Simulation summary

otherwise H-covered Si(110), band of the rock of CH3 bonded to Si (mixed with the wag of SiH2 bonded to C and Si; Si-C stretch of CH3 bonded to Si; the lower in wavenumber of 2 such; one mode per cell) at the reacting site after the step SiH3CH3(g) → SiH2CH3* + H* (at two bonded surface atoms (bare Si and bare Si)), 1.3 nm² cell by rev-vdW-DF2 (remark: the product may have lower forms) → vibrational frequency in the harmonic approximation 655 cm⁻¹
amorphous indium-gallium oxide (3:1 In:Ga), O atom (bonded to 2 In and 1 Ga; 2.58 Å from the defect) at an O vacancy (charge +2; the missing O was bonded to 2 In and 2 Ga; nearest metals In at 2.2 Å, Ga at 2.4 Å, In at 2.5 Å, Ga at 2.6 Å and Ga at 3.4 Å) by LAK on r2SCAN geometries (remark: such values missed their lab check; a learned potential made the glass; includes a lasting rearrangement of the glass) → nuclear quadrupole coupling constant C_Q of ¹⁷O 4.76 MHz
Pt segregated at the Σ3 (111)[1-10] symmetric tilt grain boundary in fcc Cu, Γ = 1/0.66 atoms/nm² by DFT (r2SCAN) (remark: this method missed its lab check) → lowest segregation energy, referenced to a substitutional site in bulk Cu (negative values favour segregation) 0.02 eV
CH3NCH2(a) → CH3NCH(a) + H(a) on the Al-terminated (110) face of Al3Ta by r2SCAN+rVV10//rev-vdW-DF2 (remark: not checked against measurements) → energy of reaction with all species adsorbed separately 0.64 eV
a Ge dangling bond (backed by two Ge and one O) near the interface of GeO2 on Ge(001), 0.9 Å into the Ge from interface 1, total charge 0, reaction: Ge• + H2O → Ge-OH + H by r2SCAN+rVV10 (remark: one path at one site in one model; the released atom ends up bonded, not free; an end point may not be fully relaxed; more than one step, with one saddle converged; not checked against measurements) → saddle-point energy relative to the neutral dangling bond and H2O at infinite separation 1.38 eV
CH3CH* ⟶ CH2CH* + H* at the Si-terminated (011) facet of RhSi (MnP structure type, lattice constants b < a < c) by optB88-vdW//rev-vdW-DF2 (remark: the same calculation in rev-vdW-DF2 missed its lab check) → E_TS − E_IS, with the adsorbed reactant as initial state 0.94 eV
gas-phase DEA reaction HNSi + e⁻ → NH + Si⁻, parent molecule: iminosilylene by CCSD(T)//ωB97X-D3(BJ) (remark: not checked against measurements) → thermochemical onset at 0 K 5.09 eV
clean (0001) surface of ruthenium, reaction Hf(MeCp)2Me(OMe) → C14H19HfO* + H* (by C-H scission; Hf(MeCp)2Me(OMe) = methoxo(methyl)bis(methylcyclopentadienyl)hafnium) at a full inhibitor layer of (dimethylamino)trimethylsilane (bound by SiMe3(NMe2) → SiC5H14N* + ½ H2; 1.9 per nm²), slab cell with a surface area of 1.57 nm² by rev-vdW-DF2//r2SCAN+rVV10 (remark: not checked against measurements; the inhibitors move aside, over an unknown barrier) → reaction energy from the separated reactants to the adsorbed products 0.08 eV
a-SiO2 with a surface OH coverage of 4.1 per nm², reaction [C2H2N3]* + MoCl5 → Cl* + [C2H2N3]MoCl4 at a full inhibitor layer of 1,2,4-triazole (bound by triazole + OH* → C2H2N3* + H2O; 3.4 per nm²), 1.45 nm² surface unit cell, gas-phase pressure of 10 Pa by transition-state theory on r2SCAN+rVV10 (remark: not checked against measurements; one patch of a glass that a learned potential made; the slab has a lower form; with estimated vibrations) → Arrhenius activation energy of the surface reaction starting from the adsorbed state at 400 °C 1.39 eV, log10 of the frequency factor for reaction of the adsorbed molecule in s⁻¹ at 400 °C 13.2, log10(k/s⁻¹) from the adsorbed state at 400 °C 2.8, decadic logarithm of the reverse reaction rate constant, k in s⁻¹, at 400 °C 10.2, base-10 logarithm of the reactive sticking coefficient, 400 °C -5.0
pristine molybdenum (110) substrate, C atom (bonded to 3 H and Pt, and to 2 Mo of the surface) of intact adsorbed Pt(MeCp)Me3, coverage = 0.89/nm2 by r2SCAN on r2SCAN+rVV10 geometries (remark: partly dissociated, with a bond stretched by over 18%) → Bader atomic charge q(C) in the electronic ground state -0.40 e, Bader charge of C with the core hole (hole charge included) -1.17 e, adsorbate Bader electron gain in the core-hole state (overstates charge transfer) 0.66
the 180° domain wall on (10-10) in wurtzite Al0.917B0.083N, the zigzag inversion boundary IDB*, one random arrangement of 216 sites by LDA on r2SCAN+rVV10 geometries (remark: not checked against measurements) → σ_DW 256 mJ/m², mean E_b for domain wall motion by one step, wall kept flat 497 mJ/m²
Hf0.5Zr0.5O2 (Pca2₁) doped with Ge at 6.25% of the cation sublattice, (111) film, ε_xx = ε_yy = -2%, single SQS cell (Hf15Zr15Ge2O64), lowest unconstrained switching pathway found, 32 f.u. switched by r2SCAN+rVV10 → average volume per cation in the transition-state structure 32.85 Å³, calculated band gap E_g (at the transition state) 4.43 eV
aqueous [In(C5H7O2)(OH)(H2O)3]⁺, octahedral, singlet, ligand bound by 2 carbonyl O; ligand, in any protonation state: acetylacetonate by ωB97M-V/SMD//B3LYP-D4 with no outer waters → highest occupied molecular orbital (HOMO) energy -9.098 eV, ε_LUMO (orbital may be diffuse) 0.154 eV, gas-to-solution transfer energy (continuum solvent model) -335.1 kJ/mol, magnitude of the dipole moment with the center of mass as origin 11.60 D
gaseous MoHCl⁺, sextet, rearranged, cation of: chlorohydridomolybdenum by ωB97M-V//ωB97X-D3(BJ) → E_el(quartet) − E_el(sextet) 0.52 eV
substitutional H on an O site in amorphous indium zinc oxide (In/Zn = 5/1), site-averaged by r2SCAN + transition-state theory (remark: a learned potential made the glass; not checked against measurements; in r2SCAN it would probably ionise first at some sites) → lg(k/s⁻¹) at 100 °C of the lowest-barrier reaction turning metal-bound H into hydroxyl, q = +1 -0.4, lg(k/s⁻¹) at 250 °C of the lowest-barrier reaction turning metal-bound H into hydroxyl, q = +1 3.4, lg(k/s⁻¹) at 400 °C of the lowest-barrier reaction turning metal-bound H into hydroxyl, q = +1 5.6
clean CoSi2(111) surface with Si–Co–Si trilayer termination, C atom (bonded to 2 H, N and C; one of 2 alike) of intact adsorbed HNEt2, coverage = 0.91/nm2 by r2SCAN on r2SCAN+rVV10 geometries → Bader atomic charge q(C) in the electronic ground state 0.27 e, Bader charge of C with the core hole (hole charge included) -0.80 e, adsorbate Bader electron gain in the core-hole state (overstates charge transfer) 0.34
polar orthorhombic (Pca21) HfO2 with Mg on 3.12% of the cation sites and compensating vacancies on 1.56% of the O sites, stress-free, one quasi-random Hf31MgO63 cell, uniform polarization reversal with the polar and spacer layers swapping roles by DFT (r2SCAN) (remark: the same calculation in r2SCAN+rVV10 missed its lab check; another path to the same state is lower; real films switch at far lower fields) → intrinsic E_c from the steepest slope of the path (forward) 18.2 MV/cm, theoretical intrinsic coercivity from the steepest slope of the polarization-reversal path, backward 15.1 MV/cm
amorphous gallium-zinc oxide (1:1 Ga:Zn), H atom (neighbours Zn at 1.79 Å (which has 4 O), Zn at 1.90 Å (3 O), Zn at 2.21 Å (4 O); nearest O at 2.42 and 2.47 Å) with the most spin in its sphere at interstitial H (charge 0; as H on metal; nearest metals Zn at 1.8 Å, Zn at 1.9 Å, Zn at 2.2 Å, Zn at 2.6 Å and Zn at 2.8 Å) by LAK on r2SCAN geometries (remark: a learned potential made the glass; the structure isn't a minimum in HSE06; this form is never the stable one in HSE06) → Fermi contact term of the ¹H hyperfine interaction 702 MHz, principal ¹H hyperfine coupling constant of least magnitude 700 MHz, intermediate-magnitude principal value of the ¹H hyperfine tensor 701 MHz, principal value of A(¹H) with the largest magnitude 704 MHz
unsupported slab model of β-Ga2O3(100) built from 3 cation layers of the C2/m crystal, 12.2 x 3.0 x 5.8 Å reference cell for hkl, uncovered surfaces by r2SCAN+rVV10 (remark: not checked against measurements) → cation layer 1 effective coordination number (layers numbered from the higher-vacuum-level side) 4.3, cation layer 2 effective coordination number (layers numbered from the higher-vacuum-level side) 4.9, cation layer 3 effective coordination number (layers numbered from the higher-vacuum-level side) 4.5
a-InGaZnO4 (cooling rate 270 K/ps), O atom (bonded to 3 In; 2.88 Å from the defect) at an O vacancy holding one H (charge -1; as H on metal; the missing O was bonded to 1 In, 1 Ga and 2 Zn; nearest metals Ga at 1.9 Å, Zn at 2.4 Å, Zn at 2.5 Å, In at 2.9 Å and Ga at 3.4 Å) by DFT (r2SCAN) (remark: not checked against measurements; a learned potential made the glass; it may ionize in a larger cell; metals trap two of the electrons, and in HSE06 such forms are almost never as stable as charge +1; without the cell's charged background, about 0.2 eV higher per unit of positive charge; with the core hole its sign may differ) → O 1s BE shift (initial state only) vs. mean O BE of the defect-free film -0.25 eV, O 1s BE shift (initial state only, same atom, defective minus pristine) 0.37 eV
third transition state in the aqueous cleavage of the Si-N bond of Si(OPO(OH)2)(OH)2-NHSiH3 (a cluster model of nitride in phosphoric acid) by water, 3 further explicit waters, in pure water, associative path; at this point: Si-N breaks by ωB97M-V/SMD//B3LYP-D4 → bond order (Wiberg) of the Si–N linkage to the departing fragment 0.16, charge of the central Si in Knizia's intrinsic atomic orbital scheme 1.91 e, IAO charge q(N) of the leaving atom -0.99 e
amorphous Si3N4 with 4.3 NH2 and 4.3 NH per nm², surface Si atom (bonded to 4 N, and to N of the adsorbate; 1.7 Å below the adsorbate-free surface's top heavy atom) beside intact adsorbed NH3, coverage 0.86 per nm² by r2SCAN+rVV10 (remark: one small patch, and a learned potential made the glass; the surface is metastable, as it has a lower form) → shortest Si-N bond distance 1.76 Å, longest Si-N bond distance 1.85 Å, surface–adsorbate Si–N bond length 2.05 Å
the gas-phase reaction Co(Me-amd)2 → Co(Me-amd) + Me-amd, Me-amd: N,N'-dimethylacetamidinate by rev-vdW-DF2//PBE0-D3(BJ) (remark: not checked against measurements; a ground state's spin is unsure) → molar enthalpy of reaction at 298 K 349.1 kJ/mol
monoclinic HfO2 (P21/c), titanium atom occupying a hafnium lattice site, neutral charge state by DFT-PBEsol → minimum principal value of the onsite force-constant tensor Φ_ii of the titanium atom 16.7 eV/Å², intermediate principal value of the onsite force-constant tensor Φ_ii of the titanium atom 18.3 eV/Å², Ti self-force constant along the stiffest principal axis 19.6 eV/Å²